First-principles data

MACE-MPA-0 (machine-learned potential) run on GaAlAs2O8 [No. 119] (remark: doubtful: the cell and its end members may not have kept one structure) finished: energy of mixing from GaAsO4 and AlAsO4 in the I41/amd structure = 2.660 meV/atom